PBEsol predicts that Ti4ON4 in I4/m has a G-modulus of 171 GPa and an elastic modulus (E) of 420 GPa.
r²SCAN predicts that Zr4O5N2 in P1 has a D_calc of 5.86 g/cm³, an E_hull (compound itself excluded from the hull) of 52 meV atom⁻¹ and a cohesive energy Ec of 7.31 eV atom⁻¹.
r²SCAN predicts that the (111) surface of GeClF in P213 has a surface energy of 0.03 J/m2.
Meep, on r2SCAN predicts that Ca4Nd2Pb2CO in P4/mmm (gap: HSE06, wavelength: 365, period: 100, width: 30, height: 150) has a WGP ER (λ = 365 nm) of 33.9 dB and a wire grid polarizer transmission (365 nm) of 64 %.
r²SCAN gives Hf2TaCo20B6 in Fm-3m a maximum atomic magnetic moment μ_max of 1.47 Bohr magnetons, a magnetisation μ0M of 0.96 T, an abs(P(EF)) of 46 % and an E(lowest non-FM order) − E(FM) of 50 meV per magnetic atom.
r²SCAN gives NaC6 in Pmmm a G-modulus of 83 GPa and an elastic modulus (E) of 202 GPa.
HSE06 predicts that NbSb3O7 in P-1 has a net magnetic moment μ of 0.00 μB/atom.
Boltzmann equation in r2SCAN predicts that Mg2SnO4 in Cmmm (temperature: 300) has an average lattice thermal conductivity at 300 K (r2SCAN) of 6.8 W/(m K), a lowest principal lattice thermal conductivity at 300 K from the phonon Boltzmann equation with r2SCAN force constants of 4.37 W/(m K), a κph anisotropy ratio (max/min, 300 K, r2SCAN-BTE) of 2.53, an average frequency-normalised phonon linewidth at 300 K (Boltzmann transport, r2SCAN) of 4.20 % and a relative coherence contribution to the lattice thermal conductivity at 300 K (BTE, r2SCAN) of 6.00 %.
G0W0@r2SCAN, with spin-orbit coupling where it matters, at 300 K predicts that KNbS2 in P63/mmc has an n-type DOS effective mass md* at the G₀W₀ level of 2.39 m0.
r²SCAN predicts that Nb3Au in Pm-3m has a D_calc of 11.17 g/cm³, an E_hull (compound itself excluded from the hull) of 105 meV atom⁻¹, a cohesive energy Ec of 5.71 eV atom⁻¹ and a Fermi-level density of states of 1.31 per eV per atom.
r2SCAN, from the optical spectrum predicts that Hf2TaN3 in P63/mmc has a Drude plasma frequency of 3.75 eV.
r2SCAN+rVV10 predicts that the (311) surface plane of Ba2HgTaO6 in Fm-3m has a surface energy of 1.01 J/m2.
r2SCAN+U predicts that Y5V2O12 in P-1 has a ΔHf of -3.51 eV atom⁻¹.
r2SCAN+U gives AlV(BO3)2 in R-3 a G-modulus of 123 GPa and an elastic modulus (E) of 310 GPa.
AMSET without the carriers' screening of phonons (r2SCAN's bands fitted to HSE06's, with spin-orbit coupling) predicts that Cu3TaSe2S2 in Cmm2 (temperature: 600, bands: hse06, carriers: holes, doping: 19) has an AMSET-predicted Seebeck coefficient α at nh = 10¹⁹ cm⁻³ and T = 600 K of 427 μV K⁻¹, a maximum p-type power factor at 600 K from AMSET of 26.0 μW/(cm K²), a doping-optimised p-type AMSET power factor along the most favourable axis at 600 K of 31.4 μW/(cm K²), an AMSET p-type PF_best/PF_worst at 600 K and the optimal doping for the best axis of 1.4 and a maximum p-type thermoelectric figure of merit at 600 K (assumed κL) of 0.85.
PBEsol, with HSE06's band energies predicts that ordered Cd0.75Zn0.25Te in I-42m has a hole momentum relaxation time of 40 fs, a c-axis hole mobility (tetragonal, trigonal or hexagonal crystal) of 130 cm² V⁻¹ s⁻¹, a μh (best axis, full matrix elements) of 140 cm² V⁻¹ s⁻¹, a p-type Seebeck coefficient magnitude predicted by that model for 10¹⁸ carriers/cm³ of 430 μV K⁻¹, a HSE06 valence-band density-of-states mass of 0.62 m0 and an ab-plane electron mobility μe for tetragonal, trigonal or hexagonal symmetry of 1500 cm² V⁻¹ s⁻¹.